formula & case & functional & Bader charge of the As atom in the top atomic layer [e] & net Bader charge on the As atom in the second atomic layer [e] & net Bader charge on the As atom in the third atomic layer [e] & net atomic charge of As from Bader analysis, fourth atomic layer [e] & Bader charge of As in the fifth subsurface layer [e] \\
\hline
bare GaSb(110) surface & neutral As atom on Sb's site, periodic surface cell, 1.58 nm² & r2SCAN+rVV10 & -0.63 & -0.73 & -0.71 & -0.71 & -0.71 \\